Ru (space group P63/mmc), ordered alloy with Cr on 1 of 16 Ru sites, neutral Ru15Cr cell of symmetry P-6m2, in tension along [0001], other stresses relaxed
functional: r2SCAN
separation of the neighboring ruthenium atoms pulled apart most under tensile loading to 0% strain: 2.641 angstrom
separation of the neighboring ruthenium atoms pulled apart most under tensile loading to 1% strain: 2.658 angstrom
separation of the neighboring ruthenium atoms pulled apart most under tensile loading to 2.5% strain: 2.684 angstrom
separation of the neighboring ruthenium atoms pulled apart most under tensile loading to 5% strain: 2.730 angstrom
separation of the neighboring ruthenium atoms pulled apart most under tensile loading to 7.5% strain: 2.792 angstrom
separation of the neighboring ruthenium atoms pulled apart most under tensile loading to 10% strain: 2.904 angstrom

tetragonal BaTiO3 with F replacing O at the 180° domain wall on (100), coherently strained on SrTiO3, defect in the +1 charge state at (0.5, 0.5, 0) of the non-polar reference cell, areal defect density on the wall 1/65 Å⁻², flat-wall migration
functional: PBEsol on r2SCAN+rVV10 geometries
remark: not checked against measurements
energy barrier for moving the defect-free domain wall over the same wall area: 0.335 eV

the gas-phase protolysis HfCl4 + CH3SH → Hf(CH3S)Cl3 + HCl
functional: ωB97M-V//ωB97X-D3(BJ)
remark: this method missed its lab check on activation energies; the saddle lies below the separated products
enthalpy of the singlet transition state relative to the separated reactants at 298 K: 61.1 kJ mol⁻¹

•Si≡C3 defect near the SiO2/4H-SiC(11-20) interface, 0.8 Å into the 4H-SiC from interface 1, total charge 0, reaction: Si-H + H2O → Si-OH + H2
functional: r2SCAN+rVV10
remark: one path at one site in one model; more than one step, with one saddle converged; the reactants have a lower arrangement; not checked against measurements
forward energy barrier: 1.59 eV

wurtzite AlN (space group P63mc), Mg on Al's site next to S on N's site, in its lowest form at each charge
functional: HSE06
remark: not checked against measurements
defect level E(+1/0) − Ev, hydrostatic strain with ΔV/V₀ = -1.5%: 0.285 eV
defect level E(+1/0) − Ev, hydrostatic strain with ΔV/V₀ = +1.5%: 0.295 eV
ε(+1/0) − E_VBM at -2% biaxial (001) strain: 0.425 eV
ε(+1/0) − E_VBM at +2% biaxial (001) strain: 0.177 eV
thermodynamic transition level (+1/0) relative to the valence band maximum, uniaxial stress along [100] giving -1% strain, energetically preferred orientation: 0.325 eV
thermodynamic transition level (+1/0) relative to the valence band maximum, uniaxial stress along [100] giving +1% strain, energetically preferred orientation: 0.278 eV

AlH(CH3) adsorbed on Al-terminated Al3Ta(110) precovered with 17.9 Ta per nm², slab cell with a surface area of 1.4 nm²
functional: RPBE//rev-vdW-DF2
remark: the same calculation in rev-vdW-DF2 missed its lab check on clean surfaces; an adsorbed state may be short-lived
formation energy with respect to solid Al and gas-phase CH4: -1.18 eV
weakening of adsorption relative to the clean surface (positive if weaker): -1.56 eV

amorphous Al2O3 film on amorphous InGaZnO4, In atom (bonded to 5 O at 2.11 to 2.47 Å and 1 N at 2.17 Å; bonded to the added N; 0.6 Å into the amorphous Al2O3 from the interface) at an O vacancy with added N (charge +4; spin moment 1 μB; 1.5 Å into the amorphous Al2O3 from the interface) in a stack
functional: PBEsol ΔSCF on HSE06 geometries
remark: atoms' shifts narrowly missed their lab check; one small model of the interface; the mean of any spin-split line; includes a wider rearrangement of the stack; an unsure alignment; atoms move off their sites
In 3d core-level shift relative to the same atom in the defect-free structure: 0.51 eV

gaseous SeMePh⁺, doublet, cation of: methyl(phenyl)selenium
functional: ωB97X-D3(BJ)
net Hirshfeld charge on the Se atom: 0.42 e
Hirshfeld partial charge on the methyl (Me) ligand: 0.17 e
HPA charge on the phenyl ligand: 0.41 e
Hirshfeld spin population on the Se atom: 0.57
Hirshfeld spin population of the methyl group: 0.05
Hirshfeld Nα − Nβ on the phenyl ligand: 0.38

In-Ga-Zn oxide (amorphous, 2:3:1 metal atomic ratio), In atom (bonded to 5 O at 2.03 to 2.38 Å), non-defective cell, melt-quench realization 4
functional: r2SCAN
remark: such values missed their lab check, which had only other elements; a learned potential made the glass
¹¹⁵In nuclear quadrupole coupling constant (C_Q): -302 MHz
asymmetry parameter η of the electric field gradient tensor: 0.85

gas-phase reaction SiCl4 + CH3CH2OH → SiCl3OCH2CH3 + HCl
functional: transition-state theory with Eckart tunneling on PW6B95-D3(BJ)//ωB97X-D3(BJ)
remark: the same calculation in ωB97M-V missed its lab check on rates; part of the path wasn't followed, so the barrier may be higher
log10(k∞/cm³ molecule⁻¹ s⁻¹) at 100 °C: -23.3
log10(k∞/cm³ molecule⁻¹ s⁻¹) at 200 °C: -21.5
log10(k∞/cm³ molecule⁻¹ s⁻¹) at 300 °C: -20.3
log10(k∞/cm³ molecule⁻¹ s⁻¹) at 400 °C: -19.4

substitutional Sn on an In site near the amorphous Al2O3/amorphous In3GaZn2O8 interface, 0.0 Å into the amorphous Al2O3 from interface 1, at a site bonded to 5 O, Fermi level at the VBM of amorphous In3GaZn2O8, against grey Sn and tetragonal In
functional: r2SCAN
remark: one site in one model; not checked against measurements
formation energy of the defect with charge q = +1: -1.20 eV

silver (space group No. 225), unsupported 0.71-nm-thick nanosheet with (111) faces, made, 3-atomic-layer slab, ordered H adsorption on the top side at a coverage of 6.9 × 10¹⁴ atoms/cm², conduction along [1-21] at 300 K
functional: RPBE on rescaled r2SCAN geometries
remark: not checked against measurements
ballistic conductance per unit width at E − EF = -0.2 eV: 5.58 G₀/nm
ballistic conductance per unit width at E − EF = -0.1 eV: 5.46 G₀/nm
ballistic conductance per unit width at E − EF = +0.1 eV: 5.63 G₀/nm
ballistic conductance per unit width at E − EF = +0.2 eV: 6.36 G₀/nm